Computed values

Calculations on an O atom (bonded to 2 In and 2 Zn; 2.64 Å from the defect) at an O vacancy holding two H (charge 0; as two H on metals; the missing O was bonded to 1 In and 3 Zn; nearest metals Zn at 1.9 Å, In at 2.0 Å, Zn at 2.1 Å, Zn at 2.9 Å and Zn at 3.1 Å) in amorphous InGaZnO4 of low density (4.75 g/cm³) with HSE06 on r2SCAN geometries (remark: such values missed their lab check; a learned potential made the glass; the sign means little, as η is near 1) yield a C_Q(¹⁷O) of 2.46 MHz.
Calculations on an O atom (bonded to 1 In and 2 Zn; 3.20 Å from the defect) at interstitial H (charge -1; as a hydroxyl; nearest metals Zn at 2.4 Å, Ga at 2.5 Å, Zn at 2.6 Å, In at 2.8 Å and In at 3.0 Å) in amorphous multicomponent oxide with In, Ga and Zn cations in a mole ratio of 5:1:6 with HSE06 on r2SCAN geometries (remark: such values missed their lab check; a learned potential made the glass; it may ionize in a larger cell; metals trap two of the electrons, and in HSE06 such forms are almost never as stable as charge +1) yield a C_Q(¹⁷O) of 4.50 MHz.
Calculations on an O atom (bonded to 1 In, 1 Ga and 2 Zn; 2.98 Å from the defect) at interstitial H (charge -1; as H on metal; nearest metals In at 1.7 Å, In at 2.1 Å, Zn at 2.9 Å, Ga at 3.0 Å and In at 3.1 Å) in amorphous multicomponent oxide with In, Ga and Zn cations in a mole ratio of 4:2:3 with LAK on r2SCAN geometries (remark: such values missed their lab check; a learned potential made the glass; usually not the lowest form at this charge) yield a C_Q(¹⁷O) of -2.63 MHz.
With r2SCAN with semicore states, we obtain for an O atom (bonded to 4 Zn at 1.89 to 2.10 Å) in amorphous In-Ga-Zn oxide (In:Ga:Zn = 1:1:2) (defect-free, quenched sample 6) (remark: such values missed their lab check; a learned potential made the glass) a C_Q(¹⁷O) of -2.13 MHz.